nickel monoaluminide (#221), O_i, preferred site before zero-point correction, O with 2 Al and 2 Ni as neighbors by DFT-r2SCAN -> nearest O–Al separation 1.77 angstrom, nearest O–Ni separation 1.92 angstrom, d(O–nearest ideal Ni site) 1.60 angstrom
amorphous Si3N4 with 4.3 NH2 and 4.3 NH per nm², reaction [C2H3O2]* + Hf(MeCp)2Me(OMe) → Me* + [C2H3O2]Hf(MeCp)2(OMe) (Hf(MeCp)2Me(OMe) = methoxo(methyl)bis(methylcyclopentadienyl)hafnium) at a full inhibitor layer of acetic acid (bound by AcOH + NH2* → C2H3O2* + NH3; 4.3 per nm²), less one molecule per cell,, 1.16 nm² cell by rev-vdW-DF2//r2SCAN+rVV10 (remark: not checked against measurements; an unconfirmed saddle; its edge-sharing tetrahedra may be unusually reactive; one patch of a glass that a learned potential made; the slab has a lower form) -> transition-state energy referenced to the reactants at infinite separation 1.31 eV, transition-state energy relative to the adsorbed state 2.26 eV
vitreous Al2SiO5, reaction Al-O + H2O → Al-OH + H-O of one molecule with one Al-O bond, bond selected as typical, Al–O distance 1.81 Å, first shell of 4 O for the attacked Al and 3 Al for the leaving O, Al–O–Al angles involving the bond 110°, 115° by PBE0-D3(BJ) on r2SCAN+rVV10 geometries (remark: not checked against measurements; a learned potential made the glass; other bonds change too; the search is unsure in glasses with a metal) -> encounter complex energy relative to the infinitely separated molecule and glass -0.52 eV
splitting of chemisorbed Ir(CH2CHCH) into a iridium adatom and adsorbed CH2CHCH on Ir(111) by harmonic transition-state theory on RPBE//rev-vdW-DF2 (remark: the saddle has no imaginary mode on a rigid slab) -> decadic logarithm of the forward rate coefficient in s⁻¹ at 200 °C 0.0, decadic logarithm of the forward rate coefficient in s⁻¹ at 300 °C 2.1, decadic logarithm of the forward rate coefficient in s⁻¹ at 400 °C 3.6, log10(k_rev/s⁻¹) at 300 °C, per site at unit coverages 6.3
a-In–Ga–Zn–O with cation ratio In:Ga:Zn = 2:3:1, O atom (neighbours Ga at 1.84 Å (which has 5 O), Zn at 2.00 Å (5 O), In at 2.20 Å (5 O), In at 2.20 Å (6 O); 2.96 Å from the defect) at an O vacancy (charge +1; the missing O was bonded to 2 In and 2 Ga; nearest metals In at 2.0 Å, In at 2.4 Å, Ga at 2.4 Å, Ga at 2.7 Å and Zn at 3.1 Å) by DFT-r2SCAN (remark: a learned potential made the glass; it may ionize in a larger cell; this form is never the stable one in HSE06) -> l = 0 component of the spin population in the atom's PAW augmentation sphere 0.006 electrons, p-orbital spin population in the atom's PAW sphere 0.034 electrons
decomposition of surface-bound CH3C(O)2CHC(CH3)O to surface-bound CH3C(O)2CHC(CH2)O and hydrogen adatom on Mo(111) by harmonic transition-state theory on r2SCAN+rVV10//rev-vdW-DF2 (remark: the same calculation in rev-vdW-DF2 missed its lab check on barriers) -> decadic logarithm of the forward rate coefficient in s⁻¹ at 200 °C 11.6, decadic logarithm of the forward rate coefficient in s⁻¹ at 300 °C 11.8, decadic logarithm of the forward rate coefficient in s⁻¹ at 400 °C 11.9, log10(k_rev/s⁻¹) at 300 °C, per site at unit coverages 7.4
dissociation of adsorbed cyclo[C(CHCH)CCHCHCHCH] into cyclo[C(CCH)CCHCHCHCH]* and H* on Ru(10-15) by harmonic transition-state theory on r2SCAN+rVV10//rev-vdW-DF2 (remark: the same calculation in rev-vdW-DF2 missed its lab check on barriers) -> decadic logarithm of the forward rate coefficient in s⁻¹ at 200 °C 11.4, decadic logarithm of the forward rate coefficient in s⁻¹ at 300 °C 11.7, decadic logarithm of the forward rate coefficient in s⁻¹ at 400 °C 12.0, log10(k_rev/s⁻¹) at 300 °C, per site at unit coverages 6.9
titanium monosilicide(210) (#62), outer planes as cut: Si2/Si2/Ti2/Ti2 at depths of 0.0/1.6/1.8/2.3 Å, axes: 6.5 × 3.6 × 5.0 Å by optB88-vdW//rev-vdW-DF2 (remark: not checked against measurements) -> vacuum work function 5.16 eV
clean TiN(100), bis(cyclopentadienyl)ruthenium adsorbed on a full inhibitor layer of 3-hexyne (bound by hexyne → C6H9* + ½ H2; 2.8 per nm²), less one molecule per cell,, 1.78 nm² supercell by transition-state theory on rev-vdW-DF2//r2SCAN+rVV10 (remark: not checked against measurements; with estimated vibrations) -> Ea(molecular desorption, 250 °C) in the Arrhenius rate law 0.66 eV, log10 of the molecular desorption rate constant in s⁻¹ at 150 °C 8.4, log10 of the molecular desorption rate constant in s⁻¹ at 250 °C 9.9, log10 of the molecular desorption rate constant in s⁻¹ at 350 °C 10.9
amorphous HfO2 with 6.7 OH per nm², HfI4 adsorbed on a full inhibitor layer of butylphosphonic acid (bound by BuPO3H2 + OH* → PC4H10O3* + H2O; 3.3 per nm²), less one molecule per cell,, 1.19 nm² cell by transition-state theory on optB88-vdW//r2SCAN+rVV10 (remark: not checked against measurements; one patch of a glass that a learned potential made; with estimated vibrations) -> Ea(molecular desorption, 250 °C) in the Arrhenius rate law 1.53 eV, log10 of the molecular desorption rate constant in s⁻¹ at 150 °C -0.2, log10 of the molecular desorption rate constant in s⁻¹ at 250 °C 3.3, log10 of the molecular desorption rate constant in s⁻¹ at 350 °C 5.7
aqueous cleavage of the Ti-N bond of Ti(OOH)(OH)2-NHTi(OH)3 (a cluster model of titanium nitride in peroxide) by HF2⁻, plus 3 explicit H2O, etchant conc. 1 M, route beginning with attachment of the incoming group to the metal by r2SCAN-D4/SMD//B3LYP-D4 (remark: this method missed its lab check; the change with temperature is unreliable; the metal has fewer neighbors than in many solids, so may react far more easily than its film; the metal may hold too few waters; ωB97M-V's barriers on metals are below measured ones; forms with a further bridge, which can be much lower, were left out) -> log10 of the Eyring rate constant per bond (s⁻¹) at 80 °C and 1 M etchant 8.6
gas-phase reaction Al(CH3CH(CH3)O)(CH3)2 + Si(OH)(OSiH3)3 → Al(OSi(OSiH3)3)(CH3)2 + CH3CH(CH3)OH, second reactant: a molecular model of a lone silanol; surface modeled: silica by ωB97X-D3(BJ) -> H-O bond length in the second product (bond formed by the reaction) 0.96 angstrom, Mayer bond order (MBO) of the newly formed H–O bond in the second product 0.98
pre-reaction complex of the gas-phase insertion AlH(CH3)2 + SiCl2 → AlH(SiCl2CH3)(CH3), in the singlet electronic state by ωB97X-D3(BJ) -> interatomic distance R(Al-C) for the bond cleaved during the reaction 1.94 angstrom, Al-C MBO (bond broken on reaction) 1.12, Al–Si distance (bond formed in the reaction) 2.90 angstrom, Mayer bond order (MBO) of the Al–Si bond created during the reaction 0.19, Si–C distance (bond formed in the reaction) 4.08 angstrom, Mayer bond order (MBO) of the Si–C bond created during the reaction 0.00
gas-phase reaction SnMe3(CH2tBu) → SnMe3 + CH2tBu by PBE0-D3(BJ) -> BDE at 298 K 270.4 kJ/mol, reaction entropy ΔSr (298 K, 1 bar) 194 J/(mol K)
process AlOCl2(g) + e⁻ → AlOCl(g) + Cl⁺(g) + 2e⁻ by PBE0-D3(BJ)//ωB97X-D3(BJ) (remark: not checked against measurements) -> thermochemical threshold Eth(0 K) 16.35 eV
W_i in amorphous Ta4N5, inserted into the largest voids, then relaxed, average over sites by PBEsol on r2SCAN geometries (remark: the same calculation in r2SCAN missed its lab check; a learned potential made the glass; the glass settled further at some sites; single hops understate the barrier to diffusion) -> migration barrier of the lowest-energy single hop, relative to its starting site 1.85 eV, saddle-point energy of the lowest-barrier hop relative to bulk W 2.71 eV